Calculated properties

1. Ag4Hg2Ge2Te3SSe4 in P1, no. 1: DFT-r2SCAN (remark: doubtful: it includes the strain energy of another functional's geometry) ΔH_mix relative to Ag2HgGeS2Se2 (C2) and Ag2HgGeTe2Se2 (C2) 10.05 meV/atom
2. Y2ZnAl in Amm2, neutral Zn-on-Al antisite, 24-atom cell, from the pure elements: DFT-PBEsol defect formation enthalpy ΔHf 0.21 eV
3. Pb3Sn2S2Te3(010) in Cm, no. 8, film thickness 4.4 Å: DFT-PBEsol electron affinity χ 3.47 eV
4. Pt3Sn4 in C2/m: DFT-PBEsol cell volume per atom 20.5 Å³/atom
5. TiPd2In(110) in Fm-3m, no. 225, film thickness 11.2 Å: PET-OMat-S (machine-learned potential) surface energy 1.19 J m⁻²
6. BaGa4(100) in I4/mmm, no. 139, film thickness 9.1 Å: r²SCAN+SOC surface energy 0.76 J m⁻²
7. CoC4N2H4Cl2 in Cmmm, sheet, 3 layers: DFT-HSE06 net spin moment 0.23 μB/atom
8. V, thin (0001)-oriented layer, ≈11 Å thick, V → Mn substitution at the outermost V sites: DFT-HSE06 theoretical energy band gap 0.00 eV